CH3C(CH3)OH adsorbed on the Cu(111) surface by rev-vdW-DF2 → shortest bond from adsorbate C to surface Cu 2.06 Å, shortest bond from adsorbate O to surface Cu 2.22 Å, C-C bond length within the adsorbate 1.52 Å, C-O bond length within the adsorbate 1.47 Å